Simulation summary

formula	symmetry	functional	average Bader charge of Hf [e]	average Bader charge of Ni [e]	average Bader charge of Si [e]
tetragonal Hf4Ni4Si7	I4/mmm	DFT (r2SCAN)	1.42	-0.59	-0.47